{"compound": "Bi2InSbS2Te4", "space_group": "Pm", "method": "DFT (LDA)", "E_form [eV atom⁻¹]": -0.29}